DFT results

Crystal  Functional  Remark  Result
InAs–In0.1875Al0.75Ga0.0625As0.375Sb0.625 heterointerface, pseudomorphic on In0.75Al0.25As(001)  HSE06 + SOC  -  ΔEc (In0.1875Al0.75Ga0.0625As0.375Sb0.625 relative to InAs) 1.27 eV; ΔEv (InAs relative to In0.1875Al0.75Ga0.0625As0.375Sb0.625) -0.137 eV; calculated energy gap of InAs 0.316 eV; calculated energy gap of In0.1875Al0.75Ga0.0625As0.375Sb0.625 1.45 eV
Ge–Si0.9375Sn0.0625 heterointerface, pseudomorphic on Si(001)  HSE06 + SOC  -  ΔEc (Si0.9375Sn0.0625 relative to Ge) -0.417 eV; ΔEv (Ge relative to Si0.9375Sn0.0625) 0.808 eV; calculated energy gap of Ge 0.455 eV; calculated energy gap of Si0.9375Sn0.0625 0.846 eV
GaAs/AlP on GaAs0.125P0.875(110)  HSE06 + SOC  -  ΔEc (AlP relative to GaAs) -0.363 eV; ΔEv (GaAs relative to AlP) 1.38 eV; calculated energy gap of GaAs 1.23 eV; calculated energy gap of AlP 2.25 eV
In0.4375Ga0.5625As/In0.625Ga0.375As on In0.375Ga0.625As(001)  HSE06 + SOC  -  ΔEc (In0.625Ga0.375As relative to In0.4375Ga0.5625As) -0.0952 eV; ΔEv (In0.4375Ga0.5625As relative to In0.625Ga0.375As) -0.0689 eV; calculated energy gap of In0.4375Ga0.5625As 0.723 eV; calculated energy gap of In0.625Ga0.375As 0.559 eV
CaSnO3/PbTi0.25Ge0.75O3 on GdScO3(001)  a dielectric-dependent hybrid + SOC  this method failed a lab check: barrier for electrons  ΔEc (PbTi0.25Ge0.75O3 relative to CaSnO3) -0.744 eV
GaAs0.25Sb0.75–AlAs heterointerface, pseudomorphic on In0.75Al0.25P(001)  HSE06 + SOC  -  ΔEc (AlAs relative to GaAs0.25Sb0.75) -0.174 eV; ΔEv (GaAs0.25Sb0.75 relative to AlAs) 1.29 eV; calculated energy gap of GaAs0.25Sb0.75 0.697 eV; calculated energy gap of AlAs 1.81 eV
In0.25Al0.3125Ga0.4375N–AlN heterointerface, pseudomorphic on Al0.3125Ga0.6875N(0001)  HSE06 + SOC  -  ΔEc (AlN relative to In0.25Al0.3125Ga0.4375N) 1.75 eV; calculated energy gap of In0.25Al0.3125Ga0.4375N 2.90 eV; calculated energy gap of AlN 5.25 eV
Si0.71875Ge0.28125–Ge heterointerface, pseudomorphic on Si0.625Ge0.375(001)  HSE06 + SOC  -  ΔEc (Ge relative to Si0.71875Ge0.28125) 0.402 eV; ΔEv (Si0.71875Ge0.28125 relative to Ge) -0.712 eV; calculated energy gap of Si0.71875Ge0.28125 0.959 eV; calculated energy gap of Ge 0.649 eV
GaAs0.75Sb0.25–AlAs heterointerface, pseudomorphic on In0.375Al0.625As(001)  HSE06 + SOC  -  ΔEc (AlAs relative to GaAs0.75Sb0.25) 0.240 eV; ΔEv (GaAs0.75Sb0.25 relative to AlAs) 0.756 eV; calculated energy gap of GaAs0.75Sb0.25 0.742 eV; calculated energy gap of AlAs 1.74 eV
Si0.0625Ge0.9375–Si0.875Sn0.125 heterointerface, pseudomorphic on Si0.375Ge0.625(001)  HSE06 + SOC  -  ΔEc (Si0.875Sn0.125 relative to Si0.0625Ge0.9375) -0.432 eV; ΔEv (Si0.0625Ge0.9375 relative to Si0.875Sn0.125) 0.492 eV; calculated energy gap of Si0.0625Ge0.9375 0.769 eV; calculated energy gap of Si0.875Sn0.125 0.830 eV
In0.375Ga0.625As–AlAs0.8125Sb0.1875 heterointerface, pseudomorphic on In0.25Ga0.75As(001)  HSE06 + SOC  -  ΔEc (AlAs0.8125Sb0.1875 relative to In0.375Ga0.625As) 0.547 eV; ΔEv (In0.375Ga0.625As relative to AlAs0.8125Sb0.1875) 0.331 eV; calculated energy gap of In0.375Ga0.625As 0.770 eV; calculated energy gap of AlAs0.8125Sb0.1875 1.65 eV
InAs–In0.125Al0.4375Ga0.4375As0.25Sb0.75 heterointerface, pseudomorphic on InP(001)  HSE06 + SOC  -  ΔEc (In0.125Al0.4375Ga0.4375As0.25Sb0.75 relative to InAs) 1.16 eV; ΔEv (InAs relative to In0.125Al0.4375Ga0.4375As0.25Sb0.75) -0.380 eV; calculated energy gap of InAs 0.319 eV; calculated energy gap of In0.125Al0.4375Ga0.4375As0.25Sb0.75 1.10 eV
In0.9375Ga0.0625As–AlSb heterointerface, pseudomorphic on AlAs0.25Sb0.75(001)  HSE06 + SOC  -  ΔEc (AlSb relative to In0.9375Ga0.0625As) 1.30 eV; ΔEv (In0.9375Ga0.0625As relative to AlSb) -0.273 eV; calculated energy gap of In0.9375Ga0.0625As 0.321 eV; calculated energy gap of AlSb 1.34 eV
β-Al0.25In0.25Ga1.5O3–β-Al1.25In0.25Ga0.5O3 heterointerface, pseudomorphic on β-AlIn0.5Ga0.5O3(−201)  a dielectric-dependent hybrid + SOC  -  ΔEc (β-Al1.25In0.25Ga0.5O3 relative to β-Al0.25In0.25Ga1.5O3) 0.614 eV; calculated energy gap of β-Al0.25In0.25Ga1.5O3 4.94 eV; calculated energy gap of β-Al1.25In0.25Ga0.5O3 5.83 eV
CdTe–Cd0.875Mg0.125Se0.1875Te0.8125 heterointerface, pseudomorphic on CdTe(001)  HSE06 + SOC  -  ΔEc (Cd0.875Mg0.125Se0.1875Te0.8125 relative to CdTe) -0.0778 eV; ΔEv (CdTe relative to Cd0.875Mg0.125Se0.1875Te0.8125) 0.116 eV; calculated energy gap of CdTe 1.27 eV; calculated energy gap of Cd0.875Mg0.125Se0.1875Te0.8125 1.31 eV
ZnTe–MgS heterointerface, pseudomorphic on CdS(001)  HSE06 + SOC  -  ΔEc (MgS relative to ZnTe) -0.231 eV; ΔEv (ZnTe relative to MgS) 2.51 eV; calculated energy gap of ZnTe 2.02 eV; calculated energy gap of MgS 4.30 eV
Ge/Si0.3125Ge0.6875 on Si0.78125Ge0.21875(110)  HSE06 + SOC  -  ΔEc (Si0.3125Ge0.6875 relative to Ge) -0.0699 eV; ΔEv (Ge relative to Si0.3125Ge0.6875) 0.340 eV; calculated energy gap of Ge 0.410 eV; calculated energy gap of Si0.3125Ge0.6875 0.681 eV
In0.8125Ga0.1875As0.6875P0.3125/In0.625Al0.375P on InP(001)  HSE06 + SOC  -  ΔEc (In0.625Al0.375P relative to In0.8125Ga0.1875As0.6875P0.3125) 0.781 eV; ΔEv (In0.8125Ga0.1875As0.6875P0.3125 relative to In0.625Al0.375P) 0.427 eV; calculated energy gap of In0.8125Ga0.1875As0.6875P0.3125 0.728 eV; calculated energy gap of In0.625Al0.375P 1.94 eV
Ge–Si0.78125Ge0.21875 heterointerface, pseudomorphic on Si0.25Ge0.75(001)  HSE06 + SOC  -  ΔEc (Si0.78125Ge0.21875 relative to Ge) -0.549 eV; ΔEv (Ge relative to Si0.78125Ge0.21875) 0.550 eV; calculated energy gap of Ge 0.704 eV; calculated energy gap of Si0.78125Ge0.21875 0.705 eV
In0.5625Ga0.4375As/Al0.3125Ga0.6875P0.125Sb0.875 on InP(001)  HSE06 + SOC  -  ΔEc (Al0.3125Ga0.6875P0.125Sb0.875 relative to In0.5625Ga0.4375As) 0.954 eV; ΔEv (In0.5625Ga0.4375As relative to Al0.3125Ga0.6875P0.125Sb0.875) -0.573 eV; calculated energy gap of In0.5625Ga0.4375As 0.601 eV; calculated energy gap of Al0.3125Ga0.6875P0.125Sb0.875 0.983 eV
AlP0.9375Sb0.0625–Al0.5625Ga0.4375As0.6875P0.3125 heterointerface, pseudomorphic on GaP(001)  HSE06 + SOC  -  ΔEc (Al0.5625Ga0.4375As0.6875P0.3125 relative to AlP0.9375Sb0.0625) 0.361 eV; ΔEv (AlP0.9375Sb0.0625 relative to Al0.5625Ga0.4375As0.6875P0.3125) -0.377 eV; calculated energy gap of AlP0.9375Sb0.0625 1.74 eV; calculated energy gap of Al0.5625Ga0.4375As0.6875P0.3125 1.73 eV
In0.25Ga0.75As/In0.4375Al0.5625As0.5625P0.4375 on In0.25Ga0.75As(001)  HSE06 + SOC  -  ΔEc (In0.4375Al0.5625As0.5625P0.4375 relative to In0.25Ga0.75As) 0.587 eV; ΔEv (In0.25Ga0.75As relative to In0.4375Al0.5625As0.5625P0.4375) 0.512 eV; calculated energy gap of In0.25Ga0.75As 0.883 eV; calculated energy gap of In0.4375Al0.5625As0.5625P0.4375 1.98 eV
InAs–Al0.5Ga0.5As0.375Sb0.625 heterointerface, pseudomorphic on InP(001)  HSE06 + SOC  -  ΔEc (Al0.5Ga0.5As0.375Sb0.625 relative to InAs) 1.21 eV; ΔEv (InAs relative to Al0.5Ga0.5As0.375Sb0.625) -0.186 eV; calculated energy gap of InAs 0.319 eV; calculated energy gap of Al0.5Ga0.5As0.375Sb0.625 1.34 eV
Si0.09375Ge0.90625/Si0.09375Ge0.84375Sn0.0625 on Si0.75Ge0.25(001)  HSE06 + SOC  -  ΔEc (Si0.09375Ge0.84375Sn0.0625 relative to Si0.09375Ge0.90625) -0.0466 eV; ΔEv (Si0.09375Ge0.90625 relative to Si0.09375Ge0.84375Sn0.0625) -0.133 eV; calculated energy gap of Si0.09375Ge0.90625 0.634 eV; calculated energy gap of Si0.09375Ge0.84375Sn0.0625 0.454 eV